Computed values

MACE-MPA-0 (machine-learned potential) predicts that Tl<sub>3</sub>AsSeS<sub>2</sub> [Cm, no. 8] (remark: doubtful: the cell and its end members may not have kept one structure) has an excess enthalpy over a mechanical mixture of R3m Tl<sub>3</sub>AsSe<sub>3</sub> and R3m Tl<sub>3</sub>AsS<sub>3</sub> of 2.077 meV per atom.